First-principles data

HSE06 hybrid DFT run on La2SbTe (R-3m, no. 166) finished: elastic Debye temperature θD = 222.9 K
DFT (PBEsol) run on LaInSe2 (R-3m, no. 166) finished: elastic Debye temperature θD = 198.8 K
r2SCAN meta-GGA run on GeTi3O8 (P2/m, no. 10) finished: elastic Debye temperature θD = 794.0 K
DFT (PBEsol) run on Mg2Ge3S3Se2 (R-3m) finished: elastic Debye temperature θD = 383.5 K
optPBE-vdW run on SrAu2Zn (R-3m) finished: elastic Debye temperature θD = 172.8 K
DFT (PBEsol) run on TeSO6 (R-3) finished: elastic Debye temperature θD = 769.9 K
DFT (PBEsol) run on Ba3SrTa2S9 (P-3m1) finished: elastic Debye temperature θD = 240.1 K
DFT (PBEsol) run on W2MoSi6 (Fmmm) finished: elastic Debye temperature θD = 656.2 K
DFT (PBEsol) run on Ga2SiTe (I-42d) finished: elastic Debye temperature θD = 291.6 K
PET-MAD-S 1.6 (machine-learned potential) run on In3AlAs3Sb (Pmm2, no. 25) finished: elastic Debye temperature θD = 247.5 K
DFT (PBEsol) run on NbVW2 (P4/mmm) finished: elastic Debye temperature θD = 314.2 K
r2SCAN meta-GGA run on Na3AgAu2F6 (C2/m, no. 12) finished: elastic Debye temperature θD = 180.0 K
DFT (PBEsol) run on CsK4Cl5 (Immm, no. 71) finished: elastic Debye temperature θD = 200.7 K
DFT (PBEsol) run on Au2MgSiS4 (Pmn21) finished: elastic Debye temperature θD = 200.2 K
DFT (PBEsol) run on Zn2In2O5 (R3m) finished: elastic Debye temperature θD = 383.0 K
DFT (PBEsol) run on SrCaNi2Zn (Imm2, no. 44) finished: elastic Debye temperature θD = 287.7 K
PET-OMat-S (machine-learned potential) run on Hf5SnSe12 (F222, no. 22) finished: elastic Debye temperature θD = 194.2 K
PET-OMAD-S (machine-learned potential) run on Ga5Al3Sb8 (Amm2, no. 38) finished: elastic Debye temperature θD = 250.8 K
PET-MAD-S 1.6 (machine-learned potential) run on InGaBSb3 (Cm) finished: elastic Debye temperature θD = 268.6 K
PET-OMat-S (machine-learned potential) run on CrCu5 (Cmmm, no. 65) finished: elastic Debye temperature θD = 351.5 K
DFT-LDA run on HgCd2S2Se (Imm2, no. 44) finished: elastic Debye temperature θD = 188.9 K
DFT (PBEsol) run on Li3InAl2Te6 (I-4, no. 82) finished: elastic Debye temperature θD = 175.3 K
rev-vdW-DF2 run on Ba2SrS3 (P-3m1) finished: elastic Debye temperature θD = 281.2 K
r2SCAN meta-GGA run on Bi2InTeSe3Cl (Cm, no. 8) finished: elastic Debye temperature θD = 162.8 K
DFT (PBEsol) run on Ti2Ag3 (C2/m, no. 12) finished: elastic Debye temperature θD = 290.2 K
DFT (PBEsol) run on TaAu2 (P6/mmm) finished: elastic Debye temperature θD = 254.1 K
r2SCAN meta-GGA run on La2S3 (C2/m, no. 12) finished: elastic Debye temperature θD = 251.9 K; vs experimental value: La2S3 (γ, Th3P4-defect structure, I-43d): Debye temperature = 285 K
DFT (PBEsol) run on Na2CdTe2 (P3m1, no. 156) finished: elastic Debye temperature θD = 162.6 K
PET-OMAD-S (machine-learned potential) run on SiTeS (I212121) finished: elastic Debye temperature θD = 223.8 K
HSE06 hybrid DFT run on SrPdZn (P-6m2, no. 187) finished: elastic Debye temperature θD = 205.3 K
DFT (PBEsol) run on CsNaY2Se4 (P-6m2, no. 187) finished: elastic Debye temperature θD = 229.1 K
GAM run on Rb2AuBr (R-3m, no. 166) finished: elastic Debye temperature θD = 110.3 K